Computed values

With HISS, we obtain for an O vacancy with 2 N in place of 2 O beside it near the interface of amorphous Al2O3 on amorphous SiO2 (0.6 Å into the amorphous Al2O3 from interface 1) (remark: one site in one model; the glass itself may hold the carrier; includes a wider rearrangement of the stack; the same calculation in HSE06 missed its lab check) an ε(-1/-2) − E_VBM, a-Al2O3 of 6.10 eV.